DFT results

| compound | space group | system | method | remark | result |
|---|---|---|---|---|---|
| adsorbate-free Cu (111) facet | - | surface Cu atom (bonded to H and 9 Cu, and to Si of the adsorbate; 0.1 Å above the adsorbate-free surface's top heavy atom) beside the adsorbed product of the step SiH3* → SiH2* + H* (earlier: SiH4 dissociates at its bond to H), 1.14 nm⁻² coverage | r2SCAN on r2SCAN+rVV10 geometries | the product may have lower forms | Bader atomic charge q(Cu) in the electronic ground state 0.05 e; Bader charge on core-ionised Cu, counting the hole's positive charge 0.57 e |
| Cu₂O | Pn-3m, #224 | defect pair of substitutional Mg on the Cu site and substitutional Mg on the Cu site, in the q = +2 charge state | DFT-r2SCAN | - | Q_Cu (Bader, single atom at r = 5.7 Å from the defect centre) 0.58 e |